Computed values

| Formula | System | Functional | Remark | Result |
|---|---|---|---|---|
| Ru(CH₂CHCHCH)(CO)₃* → Ru(CO)₃* + CH₂CHCHCH* on Ru(0001) | - | r²SCAN+rVV10//rev-vdW-DF2 | this method puts whole depositions too far uphill | ΔE of reaction with adsorbates at infinite separation -0.13 eV |
| clean (110) facet of Mo | reaction InCp → In* + C5H5* (InCp = (cyclopentadienyl)indium), lateral cell area: 1.12 nm² | RPBE//r²SCAN+rVV10 | not checked against measurements | reaction energy to the adsorbed products, relative to the separated reactants -1.93 eV |
| bond scission of adsorbed HCN that gives CH* and N* on copper (111) | - | RPBE//rev-vdW-DF2 | not checked against measurements | ΔE of reaction with adsorbates at infinite separation 2.03 eV |
| NH₂/NH-terminated amorphous Si₃N₄ (4.3 NH₂/nm², 4.3 NH/nm²) | reaction [C8H17O3P]H* + RuO4 → [C8H17O3P]ORuO2(OH)* at a full inhibitor layer of octylphosphonic acid (bound by OctPO3H2 + NH2* → PC8H18O3* + NH3; 4.3 per nm²), less one molecule per cell,, lateral cell area: 1.16 nm² | HSE06-D3(BJ)//r²SCAN+rVV10 | not checked against measurements; its edge-sharing tetrahedra may be unusually reactive; one patch of a glass that a learned potential made; the reference layer relaxed to a lower form; the slab has a lower form | reaction energy to the adsorbed products, relative to the separated reactants -2.01 eV |
| a-SiO₂ with an OH site density of 4.1 sites/nm² | reaction [C2H3O2]* + Ru(EtCp)(NC4H4) → EtCp* + [C2H3O2]Ru(NC4H4) (Ru(EtCp)(NC4H4) = (ethylcyclopentadienyl)(pyrrolyl)ruthenium) at a full inhibitor layer of acetic acid (bound by AcOH + OH* → C2H3O2* + H2O; 3.4 per nm²), lateral cell area: 1.45 nm² | ωB97M-V//r²SCAN+rVV10 | not checked against measurements; one patch of a glass that a learned potential made; the by-product is still bonded; the slab has a lower form | E(intermediate with bound byproduct) − E(separated reactants) 1.50 eV |
| hydroxylated monoclinic ZrO2(-111), with 4.5 bridging OH per nm² | reaction [C6H6N]* + Ru(tmm)(CO)3 → [C6H6N]Ru(tmm)(CO)2* + CO (Ru(tmm)(CO)3 = tricarbonyl(trimethylenemethane)ruthenium) at a full inhibitor layer of aniline (bound by aniline + OH* → C6H6N* + H2O; 2.3 per nm²), 1.33 nm² cell | rev-vdW-DF2//r²SCAN+rVV10 | not checked against measurements | reaction energy to the adsorbed products, relative to the separated reactants 0.85 eV |
| surface reaction CH₃N(CH₂)CH₃* → CH₃N(CH)CH₃* + H* on the Ni-terminated δ-Ni₂Si(100) surface (axes b < a < c) | - | RPBE//rev-vdW-DF2 | not checked against measurements | ΔE of reaction with adsorbates at infinite separation 0.20 eV |
| the reaction cyclo[CH(O)CHCHCHCHCH]* → C6H6* + O* on Ir(111) | - | rev-vdW-DF2 | not checked against measurements | ΔE of reaction with adsorbates at infinite separation -0.51 eV |
| a-HfO₂ with an OH site density of 6.7 sites/nm² | reaction O-H* + RuCpEt(CO)2 → O-Ru(C5H5)(CO)2* + C2H6 (RuCpEt(CO)2 = dicarbonyl(cyclopentadienyl)(ethyl)ruthenium), lateral cell area: 1.19 nm² | optB88-vdW//r²SCAN+rVV10 | not checked against measurements; one patch of a glass that a learned potential made | reaction energy to the adsorbed products, relative to the separated reactants -1.25 eV; reaction energy to the fully separated products, referenced to the separated reactants -0.84 eV; desorption energy of the gaseous by-product 0.41 eV |
| reaction TiCl₂(a) → TiCl(a) + Cl(a) on Al-terminated γ-TiAl(110) | - | rev-vdW-DF2 | this method puts whole depositions too far uphill | ΔE of reaction with adsorbates at infinite separation 0.80 eV |
| bare Rh(111) facet | reaction Co(C5H5)(CO)* → Co(C5H5)* + CO* (further dissociation; following CoCp(CO)2 → Co(C5H5)(CO)* + CO*; the grafted Co is bonded to three Rh of the surface), 0.99 nm² slab cell | r²SCAN+rVV10 | not checked against measurements; r2SCAN+rVV10's magnetism here may be an artefact | E_rxn -0.03 eV; ΔE_r to the product at the lowest-energy site found -0.22 eV |
| W(CH₃)Cl₅* + H* -> WCl₅* + CH₄* on W (110) | - | r²SCAN+rVV10//rev-vdW-DF2 | this method puts whole depositions too far uphill | ΔE of reaction with adsorbates at infinite separation -2.38 eV |
| H-covered Si(001)-2×1, strained by −1.5% in its plane | reaction SiH2(g) + H* → SiH3* (insertion in a surface bond) at a surface Si atom, 2.29 nm² cell | rev-vdW-DF2//r²SCAN+rVV10 | not checked against measurements; a structure isn't fully relaxed | overall reaction energy, from the separated reactants to the product -2.75 eV |